Simulation summary

Q: What does DD-r²SCAN give for an oxygen divacancy in baddeleyite-type hafnium oxide (on the O site with 3 Hf neighbours at a mean 2.08 Å and the O site with 3 Hf neighbours at a mean 2.08 Å, net spin 1 μB at charge +3 and 0 μB at charge +2) (remark: the pair isn't bound at some charges; such barriers missed their lab check, and real ones can be far lower)?
A: The Marcus capture barrier (electron capture at charge +3) is 0.85 eV.

Q: What does r²SCAN give for a defect pair of a sulfur substitutional on carbon and the carbon self-interstitial in 4H-silicon carbide (on the quasi-cubic site of C, net spin 1 μB at charge +3 and 0 μB at charge +2, in a metastable form at charge +2) (remark: the pair isn't bound at some charges; other motions may carry the capture; such barriers missed their lab check, and real ones can be far lower)?
A: The Marcus capture barrier (electron capture at charge +3) is 0.81 eV.